Calculated properties

compound	space group	functional	bulk modulus [GPa]
ordered BeSiAs₀.₅P₁.₅	C2	r²SCAN	96
La₄Au₃Ge	Pmm2	r²SCAN	67
MgAl₂SiN₄	I4̄2m	r²SCAN+rVV10	204
MnNi₄Zn₃	I4/mmm	r²SCAN	166